Simulation summary

At the BEEF-vdW level, CrB-type NiB (shear strain of +4.5% between the [010] and [100] directions) (remark: without LO-TO splitting) shows a highest zone-center phonon of 794 cm-1. According to MACE-MPA-0 (machine-learned potential), Sn2PbSi in I-42d (remark: without LO-TO splitting) has a highest zone-center phonon of 243 cm-1. At the GFN1-xTB (tight binding) level, In2Al3P5 in I-4m2 (at 1 GPa) (remark: without LO-TO splitting) shows a highest zone-center phonon of 393 cm-1. According to DFT-PBEsol, cubic Ca₂ZnGa in Fm3̄m (remark: without LO-TO splitting) has a highest zone-center phonon of 195 cm-1. At the hybrid DFT (HSE06) level, tetragonal V₂Sn in I4/mmm (biaxial ε∥ = +1%, (100) plane) (remark: without LO-TO splitting) shows a highest zone-center phonon of 294 cm-1. At the PET-MAD-S 1.6 (machine-learned potential) level, monoclinic Pd₂InF₈ in C2/m (uniaxial strain ∥ [010]: +0.5%) (remark: without LO-TO splitting) shows a highest zone-center phonon of 583 cm-1. At the DFT (r2SCAN) level, tetragonal TaNbCo₄Al₆ in I4/mmm (biaxial ε∥ = -1%, (100) plane) (remark: without LO-TO splitting) shows a highest zone-center phonon of 417 cm-1. According to hybrid DFT (HSE06), cubic CsPN₂ in Fd3̄m (remark: without LO-TO splitting) has a highest zone-center phonon of 1206 cm-1. According to hybrid DFT (HSE06), Ca4BiTe2Br in I4/mmm (at 1.5 GPa) (remark: without LO-TO splitting) has a highest zone-center phonon of 191 cm-1. At the MACE-MPA-0 (machine-learned potential) level, BaCaIr2Ge6 in Amm2 (at 6 GPa) (remark: without LO-TO splitting) shows a highest zone-center phonon of 259 cm-1. At the MACE-MPA-0 (machine-learned potential) level, hexagonal La₂PdAgGe₂ in P6̄m2 (remark: without LO-TO splitting) shows a highest zone-center phonon of 179 cm-1. At the DFT (r2SCAN) level, rhombohedral Sb₂ScAlO₆ in R3m (shear strain of +1.5% between the [11̄00] and [0001] directions) (remark: without LO-TO splitting) shows a highest zone-center phonon of 761 cm-1. At the PET-OMat-S (machine-learned potential) level, Ba4PbTe5 in I4/mmm (remark: without LO-TO splitting) shows a highest zone-center phonon of 124 cm-1. At the SevenNet-l3i5 (machine-learned potential) level, Ca2ZrO4 in Pbam (remark: without LO-TO splitting) shows a highest zone-center phonon of 600 cm-1. According to DFT (r2SCAN), rhombohedral ordered Mg₀.₅Cd₀.₅Se in R3m (remark: without LO-TO splitting) has a highest zone-center phonon of 283 cm-1. According to DFT-PBEsol, tetragonal B₂NP in P4̄m2 (remark: without LO-TO splitting) has a highest zone-center phonon of 910 cm-1. At the PET-OMat-S (machine-learned potential) level, MnFeZn4 in P4/mmm (+0.8% uniaxial strain along [100]) (remark: without LO-TO splitting) shows a highest zone-center phonon of 230 cm-1. According to PET-MAD-S 1.6+D3(BJ) (machine-learned potential), rhombohedral ordered MgSe₀.₅Te₀.₅ in R3̄m (remark: without LO-TO splitting) has a highest zone-center phonon of 317 cm-1. According to HISS, hexagonal HfAu₂ in P6/mmm (at the lattice parameters of HfCu₂) (remark: without LO-TO splitting) has a highest zone-center phonon of 269 cm-1. According to hybrid DFT (HSE06), rhombohedral Y₂IrNi₃ in R3̄m (remark: without LO-TO splitting) has a highest zone-center phonon of 261 cm-1. At the DFT-PBEsol level, monoclinic SrPtAs₂O₈ in C2/m (at the lattice parameters of BaPtAs₂O₈) (remark: without LO-TO splitting) shows a highest zone-center phonon of 880 cm-1. At the DFT-PBEsol level, tetragonal ordered Hf₁.₅Ti₀.₅Pd in P4mm (biaxial ε∥ = -0.8%, (001) plane) (remark: without LO-TO splitting) shows a highest zone-center phonon of 261 cm-1. According to DFT-PBEsol, cubic CrMn₂Pd in Fm3̄m (remark: doubtful; without LO-TO splitting) has a highest zone-center phonon of 233 cm-1. As measured, YNbO4 (M fergusonite (monoclinic), C2/c) has a highest zone-centre phonon of 832 cm⁻¹ (Raman-active modes only, Raman spectroscopy). At the DFT-PBEsol level, tetragonal YNbO₄ in I4₁/amd (remark: without LO-TO splitting) shows a highest zone-center phonon of 896 cm-1.